First-principles data

When the (010) surface plane of titanium hafnium molybdenum carbide Ti2HfMoC4 [C2/m, monoclinic] (7.7 Å film) is calculated with HSE06, the mean density of states in a window of roughly ±0.2 eV centred on EF is 0.268 states/eV per atom.
We ran r2SCAN on the lanthanum indium germanide La2InGe [Amm2, orthorhombic] and found that its mean density of states in a window of roughly ±0.2 eV centred on EF is 0.941 states/eV per atom and its mean magnitude of the group velocity on the Fermi surface is 2.384 10⁵ m/s.
When a slab cut parallel to the (001) plane of SrMgZn intermetallic (about 8 Å thick (on the ordered crystal's own axes), with Ca for the outermost Sr) is calculated with optPBE-vdW, the mean density of states in a window of roughly ±0.2 eV centred on EF is 0.726 states/eV per atom.
When the (110) surface of W4Rh5Zn [P4/mmm] (7.8 Å film) is calculated with HSE06 (remark: doubtful), the mean density of states in a window of roughly ±0.2 eV centred on EF is 0.686 states/eV per atom.
When the (101) surface plane of VIr2 intermetallic [I41/amd, tetragonal] (3.7 Å film) is calculated with r2SCAN, the mean density of states in a window of roughly ±0.2 eV centred on EF is 0.742 states/eV per atom, the spin polarization near the Fermi level is 5.88 % and the highest spin moment of any atom is 0.283 Bohr magnetons.
When the (110) surface plane of titanium niobium nitride Ti2Nb3N5 [I4/mmm, tetragonal] (6.5 Å film) is calculated with PBEsol, the mean density of states in a window of roughly ±0.2 eV centred on EF is 0.610 states/eV per atom.
We ran HSE06 on the (100) ordered Ba0.5Ca0.5 surface [P4/nmm, tetragonal] (9.3 Å film) and found that its mean density of states in a window of roughly ±0.2 eV centred on EF is 1.054 states/eV per atom.
When the (10-10) surface of Sc3Cu3SiGe2 [P-62m] (5.6 Å film) is calculated with HSE06, the mean density of states in a window of roughly ±0.2 eV centred on EF is 0.297 states/eV per atom.
When the (100) surface plane of Ta4In intermetallic [C2/m, monoclinic] (20.3 Å film) is calculated with r2SCAN, the mean density of states in a window of roughly ±0.2 eV centred on EF is 0.971 states/eV per atom.
When LaInAl intermetallic [P-6m2, hexagonal] is calculated with HSE06, the mean density of states in a window of roughly ±0.2 eV centred on EF is 0.357 states/eV per atom and the mean magnitude of the group velocity on the Fermi surface is 6.858 10⁵ m/s.
We ran r2SCAN-L on the (110) surface plane of Sc2RuCo intermetallic [P4/mmm, tetragonal] (11.1 Å film) (remark: doubtful) and found that its mean density of states in a window of roughly ±0.2 eV centred on EF is 0.827 states/eV per atom.
We ran optB88-vdW on the (11-20) surface plane of SrGa5 intermetallic [P6/mmm, hexagonal] (6.8 Å film) and found that its mean density of states in a window of roughly ±0.2 eV centred on EF is 0.335 states/eV per atom.
When the (110) surface plane of Nb2W2Mo intermetallic [Fmm2, orthorhombic] (5.2 Å film) is calculated with r2SCAN+SOC, the mean density of states in a window of roughly ±0.2 eV centred on EF is 1.056 states/eV per atom.
We ran PBEsol on the (11-20) surface plane of Ru2Rh2Co3 intermetallic [R3m, rhombohedral] (5.2 Å film) and found that its mean density of states in a window of roughly ±0.2 eV centred on EF is 1.306 states/eV per atom, its spin polarization near the Fermi level is -25.15 % and its highest spin moment of any atom is 1.990 Bohr magnetons.
When the (110) surface plane of Nb5Mo3 intermetallic [P4/mmm, tetragonal] (11.3 Å film) is calculated with PBEsol, the mean density of states in a window of roughly ±0.2 eV centred on EF is 0.961 states/eV per atom.
We ran optB86b-vdW on the (001) surface of VPd [P4/nmm] (11.9 Å film) (remark: doubtful) and found that its mean density of states in a window of roughly ±0.2 eV centred on EF is 1.283 states/eV per atom.
When the (010) surface of Ag5Sn [Cmmm] (6.0 Å film) is calculated with vdW-DF2, the mean density of states in a window of roughly ±0.2 eV centred on EF is 0.368 states/eV per atom.
When the (100) surface plane of Pt2Pd8Bi intermetallic [C2/m, monoclinic] (13.8 Å film) is calculated with LDA, the mean density of states in a window of roughly ±0.2 eV centred on EF is 1.289 states/eV per atom.
We ran r2SCAN on the (11-20) surface plane of titanium niobium carbide TiNb3C3 [R3m, rhombohedral] (6.2 Å film) and found that its mean density of states in a window of roughly ±0.2 eV centred on EF is 0.614 states/eV per atom.
When the (110) surface plane of Pt3AuZn4 intermetallic [P4/mmm, tetragonal] (8.1 Å film) is calculated with r2SCAN+SOC, the mean density of states in a window of roughly ±0.2 eV centred on EF is 0.364 states/eV per atom.
We ran HSE06 on a (001) film of Nb (about 14 Å thick, with Mo for the outermost Nb) and found that its mean density of states in a window of roughly ±0.2 eV centred on EF is 0.588 states/eV per atom.
When the (100) surface plane of Au3Ag2In2 intermetallic [C2/m, monoclinic] (11.8 Å film) is calculated with r2SCAN, the mean density of states in a window of roughly ±0.2 eV centred on EF is 0.264 states/eV per atom.
When the (001) surface plane of CaZnSn intermetallic [Pnma, orthorhombic] (15.9 Å film) is calculated with HSEsol, the mean density of states in a window of roughly ±0.2 eV centred on EF is 0.175 states/eV per atom.
When the (11-20) surface plane of Co2PdNi4 intermetallic [R-3m, rhombohedral] (6.3 Å film) is calculated with LDA, the mean density of states in a window of roughly ±0.2 eV centred on EF is 1.542 states/eV per atom, the spin polarization near the Fermi level is -77.68 % and the highest spin moment of any atom is 1.930 Bohr magnetons.
When the (111) surface plane of potassium vanadium bromide K2VBr6 [Fm-3m, cubic] (5.9 Å film) is calculated with PBEsol, the mean density of states in a window of roughly ±0.2 eV centred on EF is 0.726 states/eV per atom, the spin polarization near the Fermi level is 100 % and the highest spin moment of any atom is 1.053 Bohr magnetons.
We ran HSE06 on the (10-10) surface plane of Ba2Ag3In6 intermetallic [P-62m, hexagonal] (7.4 Å film) (remark: doubtful) and found that its mean density of states in a window of roughly ±0.2 eV centred on EF is 0.247 states/eV per atom.
We ran HSEsol on the (10-10) surface plane of manganese iron silicide MnFeSi [P-62m, hexagonal] (16.4 Å film) and found that its mean density of states in a window of roughly ±0.2 eV centred on EF is 0.278 states/eV per atom, its spin polarization near the Fermi level is -32.77 % and its highest spin moment of any atom is 3.833 Bohr magnetons.
We ran HSE06 on the (10-10) surface plane of Ni2Cu3Al3 intermetallic [P-62m, hexagonal] (11.2 Å film) and found that its mean density of states in a window of roughly ±0.2 eV centred on EF is 0.321 states/eV per atom.
When the (001) surface plane of Ta10W intermetallic [C2/m, monoclinic] (12.3 Å film) is calculated with HSE03, the mean density of states in a window of roughly ±0.2 eV centred on EF is 1.031 states/eV per atom.
When a (001) film of ZrIr4Sn6 (about 10 Å thick (on the ordered crystal's own axes)) is calculated with mBEEF, the mean density of states in a window of roughly ±0.2 eV centred on EF is 0.481 states/eV per atom.
We ran r2SCAN on the lanthanum copper phosphide LaCu2P2 [P-3m1, trigonal] and found that its mean density of states in a window of roughly ±0.2 eV centred on EF is 0.575 states/eV per atom.
We ran optB88-vdW on the (100) surface of LaFeSi2 [Cmcm] (4.1 Å film) and found that its mean density of states in a window of roughly ±0.2 eV centred on EF is 0.766 states/eV per atom.